[DFT-PBEsol] β-Si3N4 (P63/m), Nb on Si's site, charge +1 (remark: its small supercell probably lowers the symmetry): Nb self-force constant along the softest principal axis = 30.5 eV/Å², intermediate principal value of the onsite force-constant tensor Φ_ii of the niobium atom = 38.9 eV/Å², on-site IFC of Nb (stiffest axis) = 46.8 eV/Å²
[hybrid DFT (HSE06)] β-Ga2O3 (C2/m), Nb on Ga's site, octahedral Ga site, charge +2: Nb self-force constant along the softest principal axis = 25.6 eV/Å², intermediate principal value of the onsite force-constant tensor Φ_ii of the niobium atom = 29.4 eV/Å², on-site IFC of Nb (stiffest axis) = 35.7 eV/Å²